Computed values

Compound  Symmetry  System  Functional  Remark  Result
BaMgLa$_2$O$_5$  Immm, No. 71  neutral La monovacancy (V$_\text{La}$), 45 atoms/cell  TASK  -  net spin magnetization integrated over the cell 2.998 μ_B; largest single-site spin moment (m$_{max}$) 0.504 μ_B
In$_4$Ga$_2$As$_3$Sb$_3$  P3m1, No. 156  neutral Sb monovacancy (V$_\text{Sb}$) (site 2 of 3), 36 atoms/cell  PBEsol  doubtful  net spin magnetization integrated over the cell 0.282 μ_B; largest single-site spin moment (m$_{max}$) 0.018 μ_B
Sr2TeBr2  P-3m1  neutral Br vacancy, 30-atom cell  rev-vdW-DF2  -  net spin magnetization integrated over the cell 1 μ_B; largest single-site spin moment (m$_{max}$) 0.040 μ_B
Ni$_2$SiO$_4$  Fd-3m, No. 227  F replacing O (F$_\text{O}$), 1 of 16 replaced  r2SCAN+rVV10  -  net spin magnetization integrated over the cell 15 μ_B; largest single-site spin moment (m$_{max}$) 1.694 μ_B
CsCaHF$_2$  P4/mmm, No. 123  Bi replacing Ca (Bi$_\text{Ca}$), 1 of 6 replaced  optB88-vdW  -  net spin magnetization integrated over the cell 1 μ_B; largest single-site spin moment (m$_{max}$) 0.530 μ_B
MoGe5N8  Pmna  far pair  PBEsol  doubtful: the moment doesn't fit the electron count, so bands are partly filled on this k-mesh  net spin magnetization integrated over the cell 2.37 μ_B; largest single-site spin moment (m$_{max}$) 0.670 μ_B
Y2ZnMnO6  C2/m  neutral O interstitial, 40-atom cell  optB86b-vdW+U  -  net spin magnetization integrated over the cell 14 μ_B; largest single-site spin moment (m$_{max}$) 3.041 μ_B
ScAl$_2$N$_3$  P-6m2, No. 187  neutral N monovacancy (V$_\text{N}$) (next to 3 Al and 2 Sc), 48 atoms/cell  r2SCAN+D3(BJ)  -  net spin magnetization integrated over the cell 1 μ_B; largest single-site spin moment (m$_{max}$) 0.039 μ_B
Zr$_{10}$FeSb$_5$  C2, No. 5  Sc replacing Zr (Sc$_\text{Zr}$) (6-fold site), 1 of 20 replaced  PBEsol  doubtful  net spin magnetization integrated over the cell 3.107 μ_B
Zn$_2$Si$_2$P$_3$As  C2, No. 5  Sn replacing As (Sn$_\text{As}$), 1 of 4 replaced  r2SCAN0  doubtful  net spin magnetization integrated over the cell 0.500 μ_B; largest single-site spin moment (m$_{max}$) 0.158 μ_B
scheelite-type SrMoO$_4$  -  Rh replacing Mo (Rh$_\text{Mo}$), 25% Rh-doped  LDA  -  net spin magnetization integrated over the cell 1 μ_B; largest single-site spin moment (m$_{max}$) 0.405 μ_B
InAl7N8  Pm  neutral N vacancy (site 3 of 8), 32-atom cell  LDA  doubtful: the moment doesn't fit the electron count, so bands are partly filled on this k-mesh  net spin magnetization integrated over the cell 0.537 μ_B; largest single-site spin moment (m$_{max}$) 0.127 μ_B
VPtSe4  -  P substituting for Se (site 3 of 4) in a sheet, 3.12% P  PBEsol  doubtful: the moment doesn't fit the electron count, so bands are partly filled on this k-mesh  net spin magnetization integrated over the cell 6.088 μ_B; largest single-site spin moment (m$_{max}$) 0.904 μ_B
AgCN4H4  P-1  Pt substituting for Ag, 1 in 4  r2SCAN+D3(BJ)  -  net spin magnetization integrated over the cell 1 μ_B; largest single-site spin moment (m$_{max}$) 0.420 μ_B
Na3TeH  P63/mmc  Sb substituting for Te, 1 in 6  RS-DDH  -  net spin magnetization integrated over the cell 1 μ_B; largest single-site spin moment (m$_{max}$) 0.431 μ_B
monoclinic Ga$_2$O$_3$  -  Ni replacing Ga (Ni$_\text{Ga}$) (6-fold site), 25% Ni-doped  TASK  -  net spin magnetization integrated over the cell 1.001 μ_B; largest single-site spin moment (m$_{max}$) 0.909 μ_B